First-principles data

At the r²SCAN level, trigonal HfTaN (P3m1) (same cell size and shape as HfZrN) shows a N(E) within ~0.2 eV of EF of 0.246 states/eV per atom, an average electron speed at the Fermi level of 4.552 10⁵ m/s, an unscreened plasma energy averaged over polarisation directions of 3.199 eV, a Drude plasma frequency for light polarized in the basal plane of 2.940 eV, an intraband plasma frequency ωp (E ∥ c) of 3.664 eV and a bulk resistivity × MFP, directional mean of 26.83 10⁻¹⁶ Ω m².
At the HSEsol level, trigonal Cd2Al2S2Se3 (P-3m1) shows a theoretical bandgap energy of 1.48 eV.
At the GGA-PBEsol level, orthorhombic cobalt diselenide (Pnnm) (same cell size and shape as CoTe2) shows a spin polarization near EF of 9.22 % and a largest on-site spin moment of 0.924 μB.
According to BLYP, orthorhombic PdAuNiIn (Pmmm) has a ΔHf of -0.14 eV atom⁻¹.